Calculated properties

formula, symmetry, case, theory, result
TiPdGe, F-43m, at 10 GPa, HSE03, calculated minimum direct band gap 2.003 eV
tetragonal TaRuCo₂, "P4/mmm, no. 123", -, SevenNet-l3i5 (machine-learned potential), volume 13 A^3/atom